Simulation summary

PBEsol on HSE06 geometries predicts that Mn on In's site in zinc-blende InP (space group F-43m) (charge -1, spin 5/2, about Td symmetry) has a net spin on all the In atoms of 0.24 electrons, a net spin on all the Mn atoms of 4.39 electrons and a net spin on all the P atoms of 0.37 electrons.